Simulation summary

r2SCAN+rVV10 predicts that body-centered tetragonal In (110) deposited on monoclinic HgCdO₂ (100) (remark: this method failed a lab check: work of separation) has a work of separation of 0.917 J/m2. r2SCAN+rVV10 predicts that P42/mnm MoO2(100) on Fm-3m Cu(111), fit 4 has a work of separation of 0.954 J/m2, a shortest interatomic distance across the interface of 1.98 angstrom and a work function difference (MoO₂ minus Cu) of 1.42 eV. r2SCAN+rVV10 predicts that cubic InAs (110) deposited on rhombohedral LaAlO₃ (112̄0) has a work of separation of 0.793 J/m2, a shortest interatomic distance across the interface of 2.17 angstrom and an interface dipole of 0.537 eV. r2SCAN+rVV10 gives R32 Ni3Se2(01-12) on R-3m B(11-20) a shortest interatomic distance across the interface of 1.98 angstrom and an interface dipole of 0.681 eV. r2SCAN+rVV10 gives tetragonal NiF₂ (100) deposited on cubic GaP (110) a work of separation of 0.923 J/m2, a shortest interatomic distance across the interface of 1.91 angstrom and an interface dipole of 0.401 eV. r2SCAN predicts that the amorphous La₀.₇Al₀.₃O₁.₅/GaN interface (remark: a learned potential made the glass) has a density of the insulating layer of 5.41 g/cm^3 and an ε_inf (insulator) of 3.78. r2SCAN+rVV10 with HSE06 band edges predicts that Cmcm Ta3N5(001) on Fddd BaAu2P4(111) has a valence band offset (Ta₃N₅ relative to BaAu₂P₄) of -1.52 eV and a conduction band offset (Ta₃N₅ relative to BaAu₂P₄) of -0.0541 eV. a dielectric-dependent hybrid + SOC predicts that a β-AlGaO3/β-Ga0.5Al1.5O3 heterostructure (substrate: β-Ga0.5Al1.5O3(001)) has a conduction band offset (β-Ga0.5Al1.5O3 relative to β-AlGaO3) of 0.403 eV, a computed band gap Eg of β-AlGaO₃ of 6.47 eV and a computed band gap Eg of β-Ga0.5Al1.5O3 of 7.04 eV. r2SCAN+rVV10 predicts that Pm-3m NiAl(110) on Pmmn Ag3Sn(100) has a work of separation of 2.07 J/m2, a shortest interatomic distance across the interface of 2.56 angstrom and a work function difference (NiAl minus Ag₃Sn) of 0.338 eV. r2SCAN+rVV10 with HSE06 band edges gives a cubic BaO (100)/hexagonal BaAgP (101̄0) heterostructure a valence band offset (BaO relative to BaAgP) of -2.14 eV and a conduction band offset (BaO relative to BaAgP) of 0.349 eV. r2SCAN predicts that the (2 1 1) cubic La₃O₁₂Sb₅ surface in #217 has a surface energy σ of 0.76 J/m2. r2SCAN+rVV10 gives cubic CoSi (111) deposited on α-GaGeTe (0001) (remark: this method failed a lab check: work of separation) a work of separation of 1.05 J/m2. r2SCAN+rVV10 predicts that I4/mmm Gd2BiO2(001) on Fm-3m TiC(100) has a work of separation of 2.25 J/m2, a shortest interatomic distance across the interface of 2.61 angstrom and a work function difference (Gd₂BiO₂ minus TiC) of -0.590 eV. r2SCAN+rVV10 gives tetragonal MoO₂ (100) deposited on monoclinic MgWO₄ (010) (remark: this method failed a lab check: work of separation) a work of separation of 0.902 J/m2. r2SCAN+rVV10 gives I4/mmm In(110) on Fd-3m YPt2(100) a work of separation of 2.65 J/m2, a shortest interatomic distance across the interface of 2.64 angstrom and a work function difference (In minus YPt₂) of 0.110 eV. r2SCAN+rVV10 gives Cr (110) bonded to N-terminated ε-TaN-type TaN (112̄1) a work of separation of 3.66 J/m2, an adhesion work (no more than twice the surface energy of the metal) of 3.66 J/m2, a wetting angle of 80.4 degrees and an interfacial separation of 0.920 angstrom. r2SCAN+rVV10 gives P6222 TaGe2(10-10) on P63/mmc Os(0001), fit 4 a work of separation of 3.90 J/m2, a shortest interatomic distance across the interface of 2.49 angstrom and a work function difference (TaGe₂ minus Os) of -1.44 eV. r2SCAN+rVV10 with HSE06 band edges gives a tetragonal Ca₂ZnN₂ (001)/rhombohedral MgTiO₃ (0001) heterostructure, lattice match 2 a valence band offset (Ca₂ZnN₂ relative to MgTiO₃) of 4.23 eV and a conduction band offset (Ca₂ZnN₂ relative to MgTiO₃) of 0.559 eV. r2SCAN+rVV10 predicts that C2/m CuAl(001) on I-42d CuAlTe2(110), fit 2 (remark: this method failed a lab check: work of separation) has a work of separation of 1.32 J/m2. r2SCAN+rVV10 with HSE06 band edges gives a cubic SrS (100)/hexagonal MoTe₂ (0001) heterostructure a valence band offset (SrS relative to MoTe₂) of -0.267 eV and a conduction band offset (SrS relative to MoTe₂) of 1.94 eV. r2SCAN+rVV10 gives cubic CdSe (110) deposited on orthorhombic LaYO₃ (001) a work of separation of 1.14 J/m2 and a shortest interatomic distance across the interface of 2.15 angstrom. r2SCAN+rVV10 predicts that tetragonal CuAl₂ (101) deposited on monoclinic HfSe₃ (101) (remark: this method failed a lab check: work of separation) has a work of separation of 1.11 J/m2. HSE06 + SOC predicts that an Al₀.₅Ga₀.₅As₀.₆₂₅Sb₀.₃₇₅/InP heterostructure (substrate: InP(001)) has a conduction band offset (InP relative to Al₀.₅Ga₀.₅As₀.₆₂₅Sb₀.₃₇₅) of -0.584 eV, a valence band offset (Al₀.₅Ga₀.₅As₀.₆₂₅Sb₀.₃₇₅ relative to InP) of 0.580 eV, a computed band gap Eg of Al₀.₅Ga₀.₅As₀.₆₂₅Sb₀.₃₇₅ of 1.39 eV and a computed band gap Eg of InP of 1.38 eV. r2SCAN+rVV10 gives tetragonal Zr₂Ni (211) deposited on bcc W (110) a work of separation of 4.93 J/m2, a shortest interatomic distance across the interface of 2.43 angstrom and a work function difference (Zr₂Ni minus W) of -0.978 eV. r2SCAN+rVV10 predicts that Sb(0001) on La-ended La2SiO5(010) (X1 oxyorthosilicate structure) has an interfacial separation of 2.51 angstrom. r2SCAN+rVV10 with HSE06 band edges predicts that a rhombohedral GeSb₂Te₄ (0001)/cubic Si (110) heterostructure, lattice match 3 has a valence band offset (GeSb₂Te₄ relative to Si) of 0.695 eV and a conduction band offset (GeSb₂Te₄ relative to Si) of -0.193 eV. r2SCAN+rVV10 predicts that D022 NbGa₃ (001) deposited on trigonal PtSe₂ (0001) has a work of separation of 1.11 J/m2, a shortest interatomic distance across the interface of 2.59 angstrom and a work function difference (NbGa₃ minus PtSe₂) of -0.535 eV. r2SCAN with HSE06 band edges predicts that a RhGe/CdTe (110) stack (remark: this method failed a lab check: a barrier's change between two contacts on one III–V crystal; this method failed a lab check: a barrier's change between two nitrides or other such compounds on Si or Ge) has a barrier height ΦBn of 0.0812 eV and a barrier height ΦBp of 1.16 eV. r2SCAN+rVV10 predicts that α-MoGe₂ (101) deposited on monoclinic Ta₂O₅ (110) (remark: this method failed a lab check: work of separation) has a work of separation of 1.39 J/m2. r2SCAN+rVV10 gives orthorhombic Ba₅Sb₄ (100) deposited on cubic ScAuSn (100) a work of separation of 1.32 J/m2, a shortest interatomic distance across the interface of 2.84 angstrom and an interface dipole of -0.0687 eV. r2SCAN with HSE06 band edges predicts that the AgHf/amorphous SiO₂ interface (remark: a learned potential made the glass; doubtful) has a barrier height ΦBp of 5.38 eV. HSE06 + SOC predicts that Al0.1875Ga0.8125N/In0.0625Al0.0625Ga0.875N on Al0.1875Ga0.8125N(10−10) (remark: this method failed a lab check: barrier for holes) has a valence band offset (Al₀.₁₈₇₅Ga₀.₈₁₂₅N relative to In₀.₀₆₂₅Al₀.₀₆₂₅Ga₀.₈₇₅N) of -0.201 eV.